Q: What does LDA give for V₃Se₄ (space group No. 12) (+2% biaxial strain parallel to (001))?
A: The electronic DOS in a window of about ±0.2 eV centered on the Fermi energy is 0.585 states/eV per atom, the DOS spin polarization near E_F is 10.03 % and the maximum local spin moment is 1.611 μ_B.